First-principles data

compound	symmetry	system	method	remark	γ_surf [J m⁻²]
(10-10)-oriented HfSiTi surface	P-62m	18.0-Å-thick slab	rev-vdW-DF2	doubtful: it includes the strain energy of another functional's geometry	2.65
CsPbBiCl6	P312	(11-20) surface, 11.0 Å film	PBEsol+D3(BJ)	doubtful: it includes the strain energy of another functional's geometry	0.27
(11-20)-oriented AgAl₄Cu surface	P3m1	8.5-Å-thick slab	EAM (force field)	-	1.14
(110)-oriented C₂Ge₃ surface	Imm2	4.9-Å-thick slab	DFT (r2SCAN)	-	1.70
(010)-oriented BPt₂ surface	Fddd	10.7-Å-thick slab	DFT (r2SCAN)	-	1.53
(110)-oriented Cr₂W₃ surface	P4/mmm	4.3-Å-thick slab	PET-OMat-S (machine-learned potential)	-	3.00
(001)-oriented CoCu₂ surface	P2/m	12.3-Å-thick slab	DFT (PBEsol)	-	2.17
(110)-oriented FeInRh₂ surface	Fm-3m	8.7-Å-thick slab	hybrid DFT (HSE06)	doubtful: it includes the strain energy of another functional's geometry	1.72
MgCN2	R-3m	(11-20) surface, 6.5 Å film	PET-OMat-S (machine-learned potential)	-	0.63
RbBaHgBi	F-43m	(110) surface, 11.9 Å film	hybrid DFT (HSE06)	-	0.28
(11-20)-oriented Ta₂W surface	P-3m1	9.1-Å-thick slab	EAM (force field)	-	2.19
(010)-oriented C₄Ti₂VW surface	C2/m	4.5-Å-thick slab	DFT (r2SCAN)	-	3.51
(10-11)-oriented Co₂FeNi₂ surface	R-3m	4.2-Å-thick slab	SevenNet-l3i5 (machine-learned potential)	-	1.97
(010)-oriented ordered Zr₀.₆Ti₀.₄N surface	Immm	4.4-Å-thick slab	DFT (LDA)	doubtful: it includes the strain energy of another functional's geometry	1.80
(010)-oriented Mo₁₁Ti surface	Cmmm	19.9-Å-thick slab	DFT (PBEsol)	-	3.11
(100)-oriented CrB-type GaLa surface	Cmcm	4.5-Å-thick slab	hybrid DFT (HSE06)	doubtful: it includes the strain energy of another functional's geometry	1.01
(010)-oriented Cu₂In₅Sr surface	C2/m	7.8-Å-thick slab	r2SCAN+SOC	-	0.81
(10-10)-oriented Al₃MnSi₂Zr₃ surface	P-62m	11.4-Å-thick slab	DFT (PBEsol)	-	1.80
stannite Cu2HgGeS4	I-42m	(100) surface, 8.2 Å film	r2SCAN+SOC	doubtful: it includes the strain energy of another functional's geometry	0.73
(101)-oriented L10 IrNb surface	-	11.4-Å-thick slab	HISS	doubtful: it includes the strain energy of another functional's geometry	2.35
(11-20)-oriented CuGa₂Ni₃Zr₂ surface	P3m1	4.1-Å-thick slab	r2SCAN+rVV10	doubtful: it includes the strain energy of another functional's geometry	2.17
(110)-oriented elpasolite CrF₆NaRb₂ surface	-	11.9-Å-thick slab	SevenNet-0 (machine-learned potential)	-	0.39
(100)-oriented Fe₄Si₂Y surface	P4₂/mnm	7.0-Å-thick slab	MS-B86bl	doubtful: it includes the strain energy of another functional's geometry	2.04
(001)-oriented lithia surface	P4₂/mnm	4.6-Å-thick slab	SCAN	doubtful: it includes the strain energy of another functional's geometry	1.39
Hf2PdCu2	P4/mbm	(100) surface, 10.2 Å film	vdW-DF-C09	doubtful: it includes the strain energy of another functional's geometry	2.35
(010)-oriented PdPtSe₂Te₂ surface	P2₁/c	9.8-Å-thick slab	PET-MAD-S 1.6 (machine-learned potential)	-	0.32
(11-20)-oriented CoCu₂Ni surface	R-3m	6.2-Å-thick slab	optB88-vdW	doubtful: it includes the strain energy of another functional's geometry	2.35
SrTiIr	P4/nmm	(100) surface, 8.6 Å film	PET-OMAD-S (machine-learned potential)	-	1.11
(11-20)-oriented C₂GeNb₄Si surface	P-6m2	8.0-Å-thick slab	hybrid DFT (HSE06)	doubtful: it includes the strain energy of another functional's geometry	2.59
(110)-oriented Ag₈Au surface	I4/mmm	18.2-Å-thick slab	r2SCAN+SOC	doubtful: it includes the strain energy of another functional's geometry	1.04
(10-10)-oriented Al₅Ga surface	P-3m1	4.9-Å-thick slab	DFT (PBEsol)	-	1.00
(010)-oriented ordered Rb₀.₆Li₀.₄I surface	Immm	6.1-Å-thick slab	r2SCAN+D3(BJ)-ATM	-	0.16